r2SCAN+rVV10 predicts that AgLuCsTe3 (space group Cmcm) has a states at the Fermi level per eV per atom of its element (Ag 4d) of 0.19, a states at the Fermi level per eV per atom of its element (Lu 5d) of 0.12, a states at the Fermi level per eV per atom of its element (Lu 4f) of 0.005, a states at the Fermi level per eV per atom of its element (Te 5s) of 0.004 and a states at the Fermi level per eV per atom of its element (Te 5p) of 0.62.

r2SCAN predicts that Tl3Pr (space group Pm-3m) has a states at the Fermi level per eV per atom of its element (Pr 5d) of 0.68, a states at the Fermi level per eV per atom of its element (Tl 6s) of 0.067 and a states at the Fermi level per eV per atom of its element (Tl 6p) of 0.32.

r2SCAN gives Zr2MgScN (space group P4/mmm) a states at the Fermi level per eV per atom of its element (Sc 3d) of 0.54, a states at the Fermi level per eV per atom of its element (Zr 4d) of 0.74 and a states at the Fermi level per eV per atom of its element (N 2p) of 0.042.

r2SCAN gives Ti4InC2 (space group R-3m) a states at the Fermi level per eV per atom of its element (Ti 3d) of 0.69, a states at the Fermi level per eV per atom of its element (In 5s) of 0.025, a states at the Fermi level per eV per atom of its element (In 5p) of 0.18 and a states at the Fermi level per eV per atom of its element (C 2p) of 0.077.

r2SCAN predicts that YPtAl3 (space group I4mm) has a states at the Fermi level per eV per atom of its element (Y 4d) of 0.74, a states at the Fermi level per eV per atom of its element (Pt 5d) of 0.18 and a states at the Fermi level per eV per atom of its element (Al 3p) of 0.28.

r2SCAN predicts that V3NbC2 (space group Imma) has a states at the Fermi level per eV per atom of its element (Nb 4d) of 0.57, a states at the Fermi level per eV per atom of its element (V 3d) of 1.03 and a states at the Fermi level per eV per atom of its element (C 2p) of 0.064.

r2SCAN predicts that Pt6PdNb2 (space group C2/m) has a states at the Fermi level per eV per atom of its element (Nb 4d) of 0.66, a states at the Fermi level per eV per atom of its element (Pd 4d) of 0.36 and a states at the Fermi level per eV per atom of its element (Pt 5d) of 0.38.

r2SCAN gives Al3Pd4Zr (space group R-3m) a states at the Fermi level per eV per atom of its element (Zr 4d) of 1.46, a states at the Fermi level per eV per atom of its element (Pd 4d) of 0.28 and a states at the Fermi level per eV per atom of its element (Al 3p) of 0.35.

r2SCAN gives CuNb4Si (space group P4/mcc) a states at the Fermi level per eV per atom of its element (Nb 4d) of 1.04, a states at the Fermi level per eV per atom of its element (Cu 3d) of 0.28 and a states at the Fermi level per eV per atom of its element (Si 3p) of 0.11.

r2SCAN gives Bi2Au2Pd (space group C2/m) a states at the Fermi level per eV per atom of its element (Pd 4d) of 0.29, a states at the Fermi level per eV per atom of its element (Au 5d) of 0.10, a states at the Fermi level per eV per atom of its element (Bi 6s) of 0.034 and a states at the Fermi level per eV per atom of its element (Bi 6p) of 0.63.

r2SCAN+rVV10 gives Y5GaSe5 (space group C2/m) a states at the Fermi level per eV per atom of its element (Y 4d) of 0.13, a states at the Fermi level per eV per atom of its element (Ga 4s) of 0.001, a states at the Fermi level per eV per atom of its element (Ga 4p) of 0.37 and a states at the Fermi level per eV per atom of its element (Se 4p) of 0.032.

r2SCAN gives IrNi3Y2P4 (space group P-4m2) a states at the Fermi level per eV per atom of its element (Y 4d) of 0.34, a states at the Fermi level per eV per atom of its element (Ni 3d) of 0.45, a states at the Fermi level per eV per atom of its element (Ir 5d) of 0.90 and a states at the Fermi level per eV per atom of its element (P 3p) of 0.22.